r2SCAN+U run on TiVO₄ (space group Cm, #8) finished: net magnetization = 0.17 Bohr magnetons per atom
r2SCAN meta-GGA run on AgScSi₂O₆ (space group C2/c, #15) finished: net magnetization = 0.00 Bohr magnetons per atom
r2SCAN+rVV10 run on hcp xenon finished: net magnetization = 0.00 Bohr magnetons per atom
r2SCAN meta-GGA run on Ba₄LaO₄ (space group I4/m, #87) finished: net magnetization = 0.00 Bohr magnetons per atom
r2SCAN meta-GGA run on YBi₅Ti₃MoO₁₈ (space group P1, #1) finished: net magnetization = 0.00 Bohr magnetons per atom
r2SCAN meta-GGA run on CsZn₂SnP₃ (space group Ama2, #40) finished: net magnetization = 0.00 Bohr magnetons per atom
r2SCAN meta-GGA run on Li₂Ca₅MgSc₄O₁₁ (space group R3m, #160) (remark: the magnetic order is undecided) finished: net magnetization = 0.03 Bohr magnetons per atom
r2SCAN meta-GGA run on Mo₃Al₂Ge₄ (space group C222, #21) finished: net magnetization = 0.00 Bohr magnetons per atom
r2SCAN+rVV10 run on Pt3Te4 (space group P-3m1) finished: net magnetization = 0.00 Bohr magnetons per atom
r2SCAN+U run on K₆AlVO₆ (space group Cm, #8) (remark: the magnetic order is undecided) finished: net magnetization = 0.14 Bohr magnetons per atom
r2SCAN+rVV10 run on AuIn₃Te₅ (space group R3, #146) finished: net magnetization = 0.00 Bohr magnetons per atom
HSE06+D3 run on Nb₂CS₂ (space group P3m1, #156) finished: net magnetization = 0.00 Bohr magnetons per atom
r2SCAN meta-GGA run on Ba₂CdNbO₆ (space group I4/m, #87) finished: net magnetization = 0.10 Bohr magnetons per atom
r2SCAN+U run on Cr12O17 (space group C2) finished: net magnetization = 0.00 Bohr magnetons per atom
HSE06 hybrid DFT run on ecandrewsite (zinc metatitanate) finished: net magnetization = 0.00 Bohr magnetons per atom
r2SCAN+rVV10 run on dicopper selenide (space group P2₁/c, #14) finished: net magnetization = 0.00 Bohr magnetons per atom
r2SCAN meta-GGA run on AlSbO4 (space group I41md) finished: net magnetization = 0.00 Bohr magnetons per atom
r2SCAN meta-GGA run on Fe₂CoPt (space group P4/mmm, #123) finished: net magnetization = 0.00 Bohr magnetons per atom
r2SCAN+rVV10 run on BiSnSe3 (space group P21/m) finished: net magnetization = 0.00 Bohr magnetons per atom
r2SCAN meta-GGA run on Al3Te5 (space group Pmma) finished: net magnetization = 0.00 Bohr magnetons per atom
r2SCAN meta-GGA run on KP₃ (space group R3, #146) finished: net magnetization = 0.00 Bohr magnetons per atom
r2SCAN+rVV10 run on Ba₄PbBi₅ (space group C2/m, #12) finished: net magnetization = 0.00 Bohr magnetons per atom
HSE06 hybrid DFT run on Bi₁₂O₁₇(CO₃) (space group R3, #146) finished: net magnetization = 0.00 Bohr magnetons per atom
r2SCAN+rVV10 run on Y3NTe3 (space group P21/c) finished: net magnetization = 0.00 Bohr magnetons per atom
HSE06 hybrid DFT run on LiMg₄V₃O₁₂ (space group I4̄2d, #122) finished: net magnetization = 0.00 Bohr magnetons per atom
r2SCAN meta-GGA run on Sc7O2N5 (space group P-1) finished: net magnetization = 0.00 Bohr magnetons per atom
HSEsol run on cadmium silicon diphosphide (space group Pca2₁, #29) finished: net magnetization = 0.00 Bohr magnetons per atom
r2SCAN meta-GGA run on Fe₈Co₇Ni (space group R3m, #160) finished: net magnetization = 2.28 Bohr magnetons per atom
r2SCAN meta-GGA run on HfTiSnO₆ (space group Pna2₁, #33) finished: net magnetization = 0.00 Bohr magnetons per atom
r2SCANh run on MgSnAsP (space group I2₁2₁2₁, #24) finished: net magnetization = 0.00 Bohr magnetons per atom
r2SCAN meta-GGA run on LiAlSiAs₂ (space group R3m, #160) finished: net magnetization = 0.00 Bohr magnetons per atom
r2SCAN+rVV10 run on HgGa₂S₂ (space group R3̄m, #166) finished: net magnetization = 0.00 Bohr magnetons per atom